Simulation summary

B4PAsSb2 (Pmm2), P_i^{×}, 64-site supercell by DFT-r2SCAN (remark: doubtful: the moment doesn't fit the electron count, so bands are partly filled on this k-mesh) → total spin moment m_s of the cell 0.503 μB, highest spin moment of any atom 0.050 μB
LiLuC2O6 (R-3), Cd substituting for Lu, 1 in 4 by DFT-r2SCAN → total spin moment m_s of the cell 1 μB, highest spin moment of any atom 0.059 μB
skippenite (Bi2Se2Te), P_Se, on 1 of 14 sublattice sites by rVV10 (remark: doubtful) → total spin moment m_s of the cell 0.245 μB, highest spin moment of any atom 0.062 μB
τ-MnAl (P4/mmm), Ge_Al, on 1 of 16 sublattice sites by DFT-r2SCAN (remark: doubtful) → total spin moment m_s of the cell 43.31 μB
ScCrS3 (R-3), Hf substituting for Sc, 1 in 6 by DFT-r2SCAN → total spin moment m_s of the cell 19 μB, highest spin moment of any atom 3.012 μB
LiBaPO4 (Cc), Si_P, on 1 of 6 sublattice sites by optB88-vdW → total spin moment m_s of the cell 1 μB, highest spin moment of any atom 0.464 μB
H2CoSO5 (C2/c), N substituting for O (next to 1 H and 1 S), 5% N by vdW-DF-cx → total spin moment m_s of the cell 13 μB, highest spin moment of any atom 2.703 μB
In3GaAl3P7 (Cm), V_P^{×} (site 1 of 7), 42-site supercell by DFT-PBEsol (remark: doubtful: the moment doesn't fit the electron count, so bands are partly filled on this k-mesh) → total spin moment m_s of the cell 0.875 μB, highest spin moment of any atom 0.072 μB
ordered Sn0.25Si0.25Ge0.5 (Pmm2), V_Ge^{×} (site 3 of 6), 32-site supercell by DFT-PBEsol (remark: doubtful) → total spin moment m_s of the cell 0.301 μB, highest spin moment of any atom 0.030 μB
ordered Mg0.25Zn0.75S0.25Se0.75 (Cm), Au_Mg, on 1 of 4 sublattice sites by DFT-PBEsol (remark: doubtful) → total spin moment m_s of the cell 0.333 μB, highest spin moment of any atom 0.075 μB
Na2NiO2 (Cmc21), Ga_Ni, on 1 of 6 sublattice sites by EV93 → total spin moment m_s of the cell 1.006 μB, highest spin moment of any atom 0.407 μB
zinc-blende BeS, Bi_S, on 1 of 27 sublattice sites by PBEsol+SOC (remark: doubtful) → total spin moment m_s of the cell 0.073 μB, highest spin moment of any atom 0.021 μB